Computed values

r2SCAN gives KNaNbCl2Br4 (Cm) (1 + 1 superlattice) a mean distance from K to its 11 nearest neighbours of 3.592 Å and a mean distance from Na to its 11 nearest neighbours of 3.568 Å.